{"compound": "Hf2ZrMn", "space_group": "Cmcm", "method": "r²SCAN", "Bader partial charge averaged over Hf sites [e]": 0.35, "Bader partial charge averaged over Zr sites [e]": 0.69, "Bader partial charge averaged over Mn sites [e]": -1.38}
{"compound": "SrMnHf2N4", "space_group": "Cmcm", "method": "r²SCAN", "occupation n_3d per Mn atom": 5.4, "occupied Mn 3d band center relative to the Fermi level [eV]": -2.97, "occupation n_5d per Hf atom": 2.1, "occupied Hf 5d band center relative to the Fermi level [eV]": -4.34, "occupation n_2p per N atom": 4.3, "occupied N 2p band center relative to the Fermi level [eV]": -4.08}
{"compound": "CuMgScSe3", "space_group": "P21/m", "method": "HSE06", "theoretical direct band gap [eV]": 1.39, "theoretical fundamental gap including spin–orbit effects [eV]": 1.36}
{"compound": "Ir4CuAl5", "space_group": "P4/mmm", "system": "193Ir Mössbauer spectrum", "method": "r²SCAN", "mean IS (vs. metallic Ir) [mm/s]": -0.45}
{"compound": "HfPt7", "space_group": "I4/mmm", "method": "r²SCAN", "C11 [GPa]": 315, "C12 [GPa]": 232, "C13 [GPa]": 211, "C33 [GPa]": 332, "C44 [GPa]": 99.1, "C66 [GPa]": 114}
{"compound": "vanadium fluorophosphate (V(PO4)F)", "space_group": "P-1", "method": "r²SCAN+U", "theoretical energy gap [eV]": 1.3}
{"compound": "V4SiC3", "space_group": "P63/mmc", "method": "r²SCAN", "remark": "metallic, and in good metals electrons carry most of the heat", "Pugh's ductility index (B/G)": 1.64, "P-wave velocity VP [km s⁻¹]": 9.12, "transverse acoustic velocity [km s⁻¹]": 5.29, "vm [km s⁻¹]": 5.87, "Debye temperature [K]": 809, "minimum phonon thermal conductivity [W m-1 K-1]": 2.3}
{"compound": "VPd12Au3", "space_group": "P4/mmm", "method": "r²SCAN", "Bader partial charge averaged over V sites [e]": 1.33, "Bader partial charge averaged over Pd sites [e]": -0.07, "Bader partial charge averaged over Au sites [e]": -0.17}